AgRuGd2O6 (P21/c) by PBE+U → lattice parameter a 5.488 Å, unit cell dimension b 5.945 Å, c 9.667 Å, ∠(a, c) of the conventional cell 122.0 deg
2H-MnBaO3 (P63/mmc), -0.75% biaxial strain in the (0001) plane by PBEsol → lattice parameter a 5.620 Å, c 4.878 Å, density 5.981 g/cc, mean nearest-neighbour distance 2.088 Å, shortest Mn–X distance (X in the first shell) 1.906 Å, d_max from Mn to its first coordination shell 1.906 Å [experimental value: unstrained MnBaO3 (hexagonal, P63/mmc): a = 5.694, c = 4.806 Å; unstrained MnBaO3 (β, hexagonal, P63/mmc): density 6.07 g/cm³ (pycnometry)]
Ga2In2SSe3 (P3m1) by PBE+D3(BJ) → lattice parameter a 3.851 Å, c 16.17 Å, density 5.100 g/cc, mean nearest-neighbour distance 2.542 Å
Mo4Se5S3 (Cm) by r2SCAN+D3(BJ) → lattice parameter a 11.26 Å, unit cell dimension b 6.505 Å, c 7.452 Å, density 6.194 g/cc, mean nearest-neighbour distance 2.452 Å, ∠(a, c) of the conventional cell 120.7 deg
HgTe (P63/mmc) by r2SCAN (remark: doubtful) → lattice parameter a 4.814 Å, c 7.271 Å
Ni3Co6CrV2 (R-3m) by PBE → lattice parameter a 5.008 Å, c 18.13 Å
Be2KBO3F2 (R32) by PBEsol → lattice parameter a 4.432 Å, c 18.80 Å, density 2.397 g/cc, mean nearest-neighbour distance 1.598 Å, shortest B–X distance (X in the first shell) 1.374 Å, d_max from B to its first coordination shell 1.374 Å [experimental value: a = 4.427, c = 18.744 Å, density 2.4 g/cm³ (single crystal)]
Al2BiLuO6 (P4/mmm), at 5 GPa by PBE → lattice parameter a 5.246 Å, c 3.699 Å, density 8.709 g/cc, mean nearest-neighbour distance 2.002 Å, shortest O–X distance (X in the first shell) 1.849 Å, d_max from O to its first coordination shell 1.856 Å
Al2Pt4CoMn (R-3m), at 15 GPa by PBEsol → lattice parameter a 4.200 Å, c 20.59 Å, density 15.02 g/cc, mean nearest-neighbour distance 2.551 Å, shortest Mn–X distance (X in the first shell) 2.574 Å, d_max from Mn to its first coordination shell 2.575 Å
Hg2SSe (Pmc21) by PBEsol → lattice parameter a 4.250 Å, unit cell dimension b 7.373 Å, c 6.953 Å, density 7.807 g/cc, mean nearest-neighbour distance 2.580 Å
D022 Al3Nb (I4/mmm), +1.2% uniaxial strain along [001] by PBEsol → lattice parameter a 3.817 Å, c 8.669 Å, density 4.571 g/cc, mean nearest-neighbour distance 2.699 Å, shortest Nb–X distance (X in the first shell) 2.699 Å, d_max from Nb to its first coordination shell 2.888 Å [experimental value: unstrained Al3Nb (DO22, I4/mmm): density 4.5 g/cm³ (approximate); unstrained Al3Nb (D0_22, I4/mmm): a = 3.845, c = 8.601 Å]
AlPt3Na (P6/mmm), +1% uniaxial strain along [0001] by PBE → lattice parameter a 5.497 Å, c 6.736 Å, density 11.97 g/cc, mean nearest-neighbour distance 2.631 Å, shortest Pt–X distance (X in the first shell) 2.505 Å, d_max from Pt to its first coordination shell 2.505 Å
MoZr2Ti2C5 (R3m), +3% biaxial strain in the (0001) plane by PBEsol → lattice parameter a 3.240 Å, c 37.82 Å, density 6.290 g/cc, mean nearest-neighbour distance 2.234 Å, shortest Ti–X distance (X in the first shell) 2.214 Å, d_max from Ti to its first coordination shell 2.235 Å
Ti8Si5Ge3 (C2/m) by PBE → lattice parameter a 8.822 Å, unit cell dimension b 7.328 Å, c 8.422 Å, density 5.038 g/cc, mean nearest-neighbour distance 2.625 Å, ∠(a, c) of the conventional cell 116.2 deg
NiCoO2 (P2/m), +1.6% biaxial strain in the (100) plane by PBE → lattice parameter a 2.984 Å, unit cell dimension b 2.942 Å, c 4.321 Å, density 6.550 g/cc, mean nearest-neighbour distance 2.095 Å, shortest Co–X distance (X in the first shell) 2.095 Å
NaFeP2O7 (P21) by PBE+U → lattice parameter a 4.903 Å, unit cell dimension b 8.232 Å, c 7.158 Å, ∠(a, c) of the conventional cell 106.9 deg
CdHgS2 (R3m), +2.4% biaxial strain in the (0001) plane by r2SCAN → lattice parameter a 4.284 Å, c 19.98 Å, density 5.916 g/cc, mean nearest-neighbour distance 2.575 Å, shortest S–X distance (X in the first shell) 2.565 Å, d_max from S to its first coordination shell 2.593 Å
SnSiO4 (P21), +1.6% biaxial strain in the (100) plane by PBE → lattice parameter a 7.489 Å, unit cell dimension b 7.708 Å, c 7.719 Å, density 3.142 g/cc, mean nearest-neighbour distance 1.744 Å, shortest Si–X distance (X in the first shell) 1.629 Å
WNb2Ti3N6 (Cmmm) by PBEsol → lattice parameter a 4.280 Å, unit cell dimension b 12.87 Å, c 4.286 Å, density 8.405 g/cc, mean nearest-neighbour distance 2.136 Å
hexagonal Laves phase Mg2Ca by PBEsol (remark: doubtful: the k-mesh, or the interpolation on it, may be too coarse) → lattice parameter a 6.229 Å, c 9.863 Å [experimental value: a = 6.23 Å (hP12)]
TiTa2ZrSi4 (Pmm2), -0.75% uniaxial strain along [010] by PBE → lattice parameter a 3.661 Å, unit cell dimension b 7.573 Å, c 4.665 Å, density 7.874 g/cc, mean nearest-neighbour distance 2.628 Å, shortest Zr–X distance (X in the first shell) 2.669 Å
SnGe (F-43m) by PBE → lattice parameter a 6.211 Å, density 5.305 g/cc, mean nearest-neighbour distance 2.689 Å, shortest Sn–X distance (X in the first shell) 2.689 Å, d_max from Sn to its first coordination shell 2.689 Å
PbSiGe2 (P-4m2), +1% uniaxial strain along [110] by PBEsol → lattice parameter a 4.161 Å, c 5.997 Å, density 6.087 g/cc, mean nearest-neighbour distance 2.512 Å, shortest Ge–X distance (X in the first shell) 2.455 Å, d_max from Ge to its first coordination shell 2.684 Å
Cd2TeSe (P-4m2), -3.6% biaxial strain in the (110) plane by r2SCAN → lattice parameter a 4.527 Å, c 6.097 Å, density 5.755 g/cc, mean nearest-neighbour distance 2.698 Å, shortest Se–X distance (X in the first shell) 2.666 Å, d_max from Se to its first coordination shell 2.666 Å